{"compound": "Y2InPb3", "space_group": "Cmmm, No. 65", "method": "DFT-r2SCAN", "reflectance (450 nm) [%]": 61, "reflectance (550 nm) [%]": 59, "reflectance (633 nm) [%]": 61, "reflectance (650 nm) [%]": 62}
{"compound": "SrIn5Al", "space_group": "P4/mmm, No. 123", "method": "DFT-r2SCAN", "reflectance (450 nm) [%]": 68, "reflectance (550 nm) [%]": 73, "reflectance (633 nm) [%]": 78, "reflectance (650 nm) [%]": 78}
{"compound": "Cu2Au6Al", "space_group": "C2/m, No. 12", "method": "DFT-r2SCAN", "reflectance (450 nm) [%]": 53, "reflectance (550 nm) [%]": 62, "reflectance (633 nm) [%]": 78, "reflectance (650 nm) [%]": 81}
{"compound": "Au8Ga3", "space_group": "Cmmm", "method": "DFT-r2SCAN", "reflectance (450 nm) [%]": 68, "reflectance (550 nm) [%]": 81, "reflectance (633 nm) [%]": 83, "reflectance (650 nm) [%]": 84}
{"compound": "Sr3Zn2Ga2", "space_group": "C2/m, No. 12", "method": "DFT-r2SCAN", "reflectance (450 nm) [%]": 43, "reflectance (550 nm) [%]": 51, "reflectance (633 nm) [%]": 53, "reflectance (650 nm) [%]": 53}
{"compound": "HfNiRu2B", "space_group": "P4/mmm, No. 123", "method": "DFT-r2SCAN", "reflectance (450 nm) [%]": 49, "reflectance (550 nm) [%]": 52, "reflectance (633 nm) [%]": 49, "reflectance (650 nm) [%]": 49}
{"compound": "SrAuIn5", "space_group": "P4/mmm", "method": "DFT-r2SCAN", "reflectance (450 nm) [%]": 69, "reflectance (550 nm) [%]": 72, "reflectance (633 nm) [%]": 74, "reflectance (650 nm) [%]": 74}
{"compound": "NaVSe2", "space_group": "R-3m, No. 166", "method": "DFT-r2SCAN", "reflectance (450 nm) [%]": 29, "reflectance (550 nm) [%]": 28, "reflectance (633 nm) [%]": 28, "reflectance (650 nm) [%]": 28}